DFT results

Crystal & Symmetry & System & Functional & Remark & Result \\
\hline
delafossite LaCuO2 & R-3m & -0.8% biaxial strain in the (10-10) plane & DFT (r2SCAN) & - & total energy per atom referenced to zero strain 1.414 meV atom⁻¹; direction-averaged in-plane stress σ$_{ip}$ (positive for tension) -1.578 GPa \\
chalcopyrite-type CuPN$_{2}$ & - & biaxially strained by +1.2% in the (001) plane & PET-MAD-S 1.6 (machine-learned potential) & - & total energy per atom referenced to zero strain 1.901 meV atom⁻¹; direction-averaged in-plane stress σ$_{ip}$ (positive for tension) 2.652 GPa \\
Ca5 Ir3 S12 & P-62m, #189 & +0.8% [1-100] uniaxial strain & MACE-MPA-0 (machine-learned potential) & - & total energy per atom referenced to zero strain 0.178 meV atom⁻¹; stress along the uniaxial loading direction (positive for tension) 0.346 GPa \\
Ag5 F2 O4 P1 & Amm2, #38 & +3% [100] uniaxial strain, lateral dimensions fixed & SevenNet-l3i5+D3(BJ) (machine-learned potential) & - & total energy per atom referenced to zero strain 4.555 meV atom⁻¹; stress along the uniaxial loading direction (positive for tension) 3.300 GPa \\
ordered PbGe$_{0.4}$Sn$_{0.6}$ & Imm2, #44 & biaxially strained by -1% in the (010) plane & PET-MAD-S 1.6 (machine-learned potential) & - & total energy per atom referenced to zero strain 1.481 meV atom⁻¹; direction-averaged in-plane stress σ$_{ip}$ (positive for tension) -0.676 GPa \\
Sb4 Sc2 Zn1 & P-4m2, #115 & biaxially strained by -1.6% in the (001) plane & vdW-DF2 & doubtful & total energy per atom referenced to zero strain 4.032 meV atom⁻¹ \\
double perovskite MgLa$_{2}$GeO$_{6}$ & - & biaxially strained by -3% in the (0001) plane, cell otherwise fixed & DFT (r2SCAN) & doubtful: two programs disagree under PBEsol & total energy per atom referenced to zero strain 30.58 meV atom⁻¹ \\
B1 In3 N2 P2 & P3m1, #156 & biaxially strained by -2.4% in the (0001) plane & PET-OMAD-S (machine-learned potential) & - & total energy per atom referenced to zero strain 11.13 meV atom⁻¹; direction-averaged in-plane stress σ$_{ip}$ (positive for tension) -4.533 GPa \\
Al1 Nb1 O6 Sr2 & P4/mmm, #123 & -1% [001] uniaxial strain & DFT (r2SCAN) & - & total energy per atom referenced to zero strain 1.035 meV atom⁻¹; stress along the uniaxial loading direction (positive for tension) -2.599 GPa \\
Br1 I1 & Cmcm, #63 & biaxially strained by -3% in the (001) plane, cell otherwise fixed & HSE06+D3 & doubtful: two programs disagree under rev-vdW-DF2 & total energy per atom referenced to zero strain 2.875 meV atom⁻¹ \\
In4AlN4As & R3m & -2.4% uniaxial strain along [0001] & DFT (r2SCAN) & doubtful & total energy per atom referenced to zero strain 6.438 meV atom⁻¹ \\
ordered In$_{0.4}$Ga$_{0.6}$P & Cm, #8 & +1.2% [010] uniaxial strain & GFN1-xTB (tight binding) & - & total energy per atom referenced to zero strain 0.944 meV atom⁻¹; stress along the uniaxial loading direction (positive for tension) 1.067 GPa \\
MgBeMn2Te4 & Cm & +4.5% uniaxial strain along [010] & SevenNet-l3i5 (machine-learned potential) & doubtful & total energy per atom referenced to zero strain 6.643 meV atom⁻¹; stress along the uniaxial loading direction (positive for tension) 1.556 GPa \\
Ba2 Ga1 Nb1 O6 & P4/mmm, #123 & -2.4% [100] uniaxial strain & MACE-MPA-0 (machine-learned potential) & - & total energy per atom referenced to zero strain 5.572 meV atom⁻¹; stress along the uniaxial loading direction (positive for tension) -5.513 GPa \\
Ba3 Bi2 O7 & I4/mmm, #139 & biaxially strained by +3% in the (001) plane & MACE-MPA-0 (machine-learned potential) & - & total energy per atom referenced to zero strain 17.28 meV atom⁻¹; direction-averaged in-plane stress σ$_{ip}$ (positive for tension) 4.776 GPa \\
Ge5 Sn2 Te7 & R-3m, #166 & +1% [0001] uniaxial strain & PET-OMAD-S (machine-learned potential) & - & total energy per atom referenced to zero strain 0.368 meV atom⁻¹; stress along the uniaxial loading direction (positive for tension) 0.436 GPa \\
Ta3Os & Pm-3n & -1.5% uniaxial strain along [110] & MACE-MPA-0 (machine-learned potential) & - & total energy per atom referenced to zero strain 2.565 meV atom⁻¹; stress along the uniaxial loading direction (positive for tension) -3.258 GPa \\
orthorhombic ZnGeN2 & Pna21 & +2% uniaxial strain along [001], other dimensions held & PET-MAD-S 1.6 (machine-learned potential) & - & total energy per atom referenced to zero strain 5.136 meV atom⁻¹; stress along the uniaxial loading direction (positive for tension) 7.211 GPa \\
B1 In4 N1 P4 & R3m, #160 & -3.6% [0001] uniaxial strain, lateral dimensions fixed & DFT-PBEsol & - & total energy per atom referenced to zero strain 16.28 meV atom⁻¹; stress along the uniaxial loading direction (positive for tension) -7.102 GPa \\
Mo1 Ru2 Ti1 & P4/mmm, #123 & biaxially strained by +0.8% in the (100) plane & PET-MAD-S 1.6 (machine-learned potential) & - & total energy per atom referenced to zero strain 2.089 meV atom⁻¹; direction-averaged in-plane stress σ$_{ip}$ (positive for tension) 2.887 GPa \\
Fe5Si & P-3m1 & +1% biaxial strain in the (0001) plane & r2SCAN+rVV10 & doubtful & total energy per atom referenced to zero strain 2.520 meV atom⁻¹; direction-averaged in-plane stress σ$_{ip}$ (positive for tension) 3.612 GPa \\
Co5 Ga6 & Immm, #71 & -2% [100] uniaxial strain & PET-OMat-S (machine-learned potential) & - & total energy per atom referenced to zero strain 3.210 meV atom⁻¹; stress along the uniaxial loading direction (positive for tension) -4.039 GPa \\
Ti2CoNiSi2 & R3m & +1% biaxial strain in the (0001) plane & r2SCAN+rVV10 & - & total energy per atom referenced to zero strain 1.937 meV atom⁻¹; direction-averaged in-plane stress σ$_{ip}$ (positive for tension) 2.131 GPa \\
stannite Cu$_{2}$HgSnSe$_{4}$ & - & biaxially strained by +2.4% in the (001) plane, cell otherwise fixed & PET-OMAD-S (machine-learned potential) & - & total energy per atom referenced to zero strain 10.39 meV atom⁻¹; direction-averaged in-plane stress σ$_{ip}$ (positive for tension) 2.714 GPa \\